Calculated properties

monoclinic hafnium oxide [P21/c, monoclinic], Mg dopant on a Hf site adjacent to a Ta dopant on a Hf site, charge -2, spin 1/2, about C1 symmetry, nucleus: Hf with 7 O at 2.06 to 2.24 Å, 3.44 Å from the atom with the most spin
functional: HSE06
remark: hardly checked against measurements for such a metal; the isotropic part lacks core polarization
¹⁷⁷Hf Fermi contact hyperfine interaction: 11.1 MHz
¹⁷⁷Hf anisotropic hyperfine parameter b (A∥ = a + 2b): 0.34 MHz

Si–Cl bond scission by OH⁻(aq) in the Si(SiH3)3–Cl cluster representing a halogen-etched Si surface, 2 additional explicit water molecules, 1 M etchant, direct pathway without adduct formation
functional: DLPNO-CCSD(T)/CBS//B3LYP-D4 plus ωB97M-V/SMD solvation
remark: this method missed its lab check; no saddle was found, so a constrained structure stands in for it
free-energy barrier from the separated reactants for Si–O bond formation and Si–Cl bond cleavage with hydrogen transfer at 25 °C: 37.3 kJ/mol

amorphous GeS2, reaction S-S + NH3 → S-NH2 + H-S of one molecule with one S-S bond, at one 2.06 Å bond picked as typical, with the attacked S bonded to 2 S, and the leaving S to 1 S and 1 Ge at an angle of 96° to the bond, in the product
functional: r²SCAN+rVV10
remark: a learned potential made the glass
Bader charge on the attacked S atom: 0.42 e
net atomic charge of the leaving S from Bader analysis: -0.30 e
Bader charge q of the N from the incoming molecule: -1.23 e
atoms-in-molecules (AIM) net charge of the transferred hydrogen: 0.02 e

atomic N adsorbed on Si(111), with one OH on each top Si atom, θ = 0.87 nm⁻²
functional: r²SCAN+rVV10
remark: a self-trapped state could be lower; the gap nearly closes, so it's sensitive to the cell and method; an idealized termination; a bond of the surface opens
E_ads,nl (nonlocal dispersion part of the adsorption energy): -0.14 eV
ΔE_ZPE on adsorption: 0.12 eV
top harmonic vibrational wavenumber of the adsorbate: 968 cm^-1

AlH(CH3)2* dissociating to Al(CH3)2* + H* on Al/Sc-terminated Al3Sc(111) at 2.5 acac/nm², 2.03 nm² cell, acac: acetylacetonate
functional: rev-vdW-DF2
remark: this method puts whole depositions too far uphill
energy change of the surface reaction, each species adsorbed on its own: -0.65 eV

CH2OH* dissociation into CH2* and OH* on the Co/Si-terminated CoSi2(110) surface
functional: harmonic transition-state theory on optB88-vdW//rev-vdW-DF2
remark: the same calculation in rev-vdW-DF2 missed its lab check on barriers
base-10 logarithm of the forward reaction rate constant in s⁻¹ at 200 °C: 9.6
base-10 logarithm of the forward reaction rate constant in s⁻¹ at 300 °C: 10.2
base-10 logarithm of the forward reaction rate constant in s⁻¹ at 400 °C: 10.7
log10 of the site-normalized backward rate constant in s⁻¹ at unit coverages, 300 °C: -3.4

alpha-alumina [R-3c, rhombohedral], C dopant on an O site, total magnetization (μB): 1 for q = +5, 0 for q = +4, metastable minimum for q = +4
functional: r2SCAN
remark: it has rearranged away from the named sites; one charge is never the lowest (negative U); the same atoms are lower as another defect; an unsure charge correction; one charge would lose its carrier to a band; this method missed its lab check
(4+/5+) thermodynamic transition level above the valence band edge: -0.17 eV
(4+/5+) thermodynamic transition level below the conduction band edge: 7.32 eV

Ni at the Σ11 (113)[1-10] symmetric tilt grain boundary in bcc Mo, one solute atom per 0.99 nm²
functional: r2SCAN
remark: only its sign was checked against measurements
free-surface minus interface segregation energy per solute atom (Rice-Wang, negative = embrittling), with the most stable site on either fracture surface: 0.06 eV
W_sep(segregated) − W_sep(clean), solute at the lowest-energy site on either fracture surface: 0.01 J/m^2

HfSiO4 [I41/amd], Ge on Hf's site, charge +1, spin 1/2, about C1 symmetry, nucleus: Hf with 8 O at 2.06 to 2.37 Å, 2.16 Å from the atom with the most spin
functional: HSE06
site spin magnetisation (Voronoi-cell integration): -0.011 electrons
p contribution to the site's PAW-sphere spin magnetisation: -0.001 electrons
d-orbital spin population in the atom's PAW sphere: -0.011 electrons

bare θ-TaN(0001), ending in Ta, surface Ta atom (bonded to H and 3 N; level with the adsorbate-free surface's top heavy atom; one of 2 alike) beside reacted hexafluoroacetylacetone (enol) (split into C5HF6O2 (on Ta) and H (on Ta)), θ = 1.12 nm⁻²
functional: r²SCAN ΔSCF on r²SCAN+rVV10 geometries
remark: its lab check passed, but had no case like this; the surface is metastable, as it has a lower form; its calibration, in a metal, may not carry over; other products may be lower
BE(Ta 4f7/2) relative to the Fermi edge with single-line experimental calibration: 22.81 eV

reaction Ir(C2H4)(Cp)* → Ir(Cp)* + C2H4* on Ir(100)
functional: rev-vdW-DF2
remark: this method missed its lab check; an adsorbate's ring lies on the surface, and has nearly left its metal; close to its periodic image, so may depend on the cell's size
activation energy (Ea) relative to the adsorbed reactant state: 1.00 eV

fluorinated hexagonal (wurtzite) ZnO(10-10) with a surface F density of 11.9 nm⁻², surface O atom (bonded to 3 Zn, and to Xe of the adsorbate; 1.4 Å below the adsorbate-free surface's top heavy atom) beside reacted XeF2 (split into FXe (on O) and F (on Zn)), θ = 0.75 nm⁻²
functional: r²SCAN+rVV10
remark: the surface is metastable, as it has a lower form; other products may be lower
shortest O-Zn bond distance: 1.95 Å
longest O–Zn bond: 2.25 Å
r(O_surf–Xe_ads): 2.15 Å